NiFe2B in #62 / PBE / density 7.74 g/cm³ / energy above competing phases 49 meV/atom / cohesive energy 5.42 eV/atom / states at Fermi level 0.80 per eV per atom
MgYCaLi in #216 / PBE / density 2.31 g/cm³ / energy above competing phases 83 meV/atom / cohesive energy 2.28 eV/atom / states at Fermi level 1.00 per eV per atom
Fe5LiO8 in #160 / r2SCAN+U / density 4.68 g/cm³ / energy above competing phases 27 meV/atom; vs measured: Li0.5Fe2.5O4 (P4332): density 4.75 g/cm³ (ordered structure, x-ray)
AlCu2Ni4Cr in #139 / PBE / density 7.86 g/cm³ / energy above competing phases 78 meV/atom / cohesive energy 4.35 eV/atom / states at Fermi level 0.62 per eV per atom
ScYS3 in #62 / r2SCAN / density 3.59 g/cm³ / energy above competing phases 11 meV/atom / cohesive energy 5.70 eV/atom; vs measured: ScYS3 (orthorhombic, Pna21): density 3.63 g/cm³ (single crystal, X-ray density)
Re5W3Ta8S2 in #99 / r2SCAN+rVV10 / density 16.88 g/cm³ / energy above competing phases 79 meV/atom / states at Fermi level 0.36 per eV per atom
Hf3N4 in #36 / PBE / density 8.00 g/cm³ / energy above competing phases 182 meV/atom / cohesive energy 7.17 eV/atom; vs measured: Hf3N4 (cubic (c-Hf3N4), I-43d): density 13.06 g/cm³
U5Si2P2 in #64 / r2SCAN / density 10.62 g/cm³ / cohesive energy 5.50 eV/atom / states at Fermi level 1.02 per eV per atom
PuAl2CeO6 in #121 / r2SCAN+U / density 8.32 g/cm³ / energy above competing phases 3 meV/atom
MnNa2Cl5 in #12 / r2SCAN+U / density 2.23 g/cm³ / energy above competing phases 16 meV/atom
PtMn3C in #123 / r2SCAN / density 9.74 g/cm³ / energy above competing phases 129 meV/atom / cohesive energy 4.84 eV/atom / states at Fermi level 0.20 per eV per atom
HgRuPu2 in #123 / PBE / density 14.53 g/cm³ / energy above competing phases -10 meV/atom / cohesive energy 3.59 eV/atom / states at Fermi level 2.49 per eV per atom
MnBe2F6 in #15 / r2SCAN+U / density 2.91 g/cm³ / energy above competing phases 18 meV/atom
ReLiO4 in #216 / r2SCAN+U / density 2.84 g/cm³ / energy above competing phases 21 meV/atom; vs measured: ReLiO4 (phase not stated): density 4.61 g/cm³
Be3Ti4Si3 in #47 / r2SCAN / density 3.86 g/cm³ / cohesive energy 5.00 eV/atom / states at Fermi level 0.39 per eV per atom
Zr3Se2S4 in #156 / r2SCAN+rVV10 / density 4.35 g/cm³ / energy above competing phases 1 meV/atom / cohesive energy 5.68 eV/atom
TaLuO4 in #19, NSP calculation / r2SCAN / density 10.40 g/cm³ / cohesive energy 7.37 eV/atom; vs measured: TaLuO4 (phase not stated): density 9.75 g/cm³
Ni4LuSi in #65 / r2SCAN / density 9.36 g/cm³ / cohesive energy 5.20 eV/atom / states at Fermi level 0.567 per eV per atom
Fe2CuLiTeS3 in #17 / r2SCAN / density 4.08 g/cm³ / cohesive energy 3.86 eV/atom
USr2F8 in #139 / r2SCAN+rVV10 / density 5.01 g/cm³ / cohesive energy 5.67 eV/atom
Ga5AgGd3 in #189 / r2SCAN / density 8.14 g/cm³ / energy above competing phases 29 meV/atom / cohesive energy 3.88 eV/atom / states at Fermi level 0.42 per eV per atom
FeCuLaBaO5 in #47 / r2SCAN+U / density 6.59 g/cm³ / energy above competing phases 34 meV/atom
FeThP in #109 / r2SCAN / density 9.37 g/cm³ / cohesive energy 5.54 eV/atom / states at Fermi level 0.462 per eV per atom
GaInBaH2 in #156 / r2SCAN / density 5.53 g/cm³ / energy above competing phases 3 meV/atom / states at Fermi level 0.04 per eV per atom